DFT results

Compound  Case  Functional  Remark  Shortest bond length Ga-N [Å]  Longest bond length Ga-N [Å]  Bond length Ga-F (to the adsorbate) [Å]
pristine GaN(101̄0)  surface Ga atom (bonded to 3 N, and to F of the adsorbate; 0.2 Å below the adsorbate-free surface's top heavy atom) beside reacted hexafluoroacetylacetone (enol) (split into C5HF6O2 (on Ga and N) and H (on N)), coverage 1.01 per nm²  r2SCAN+rVV10  other products may be lower  1.87  1.91  2.13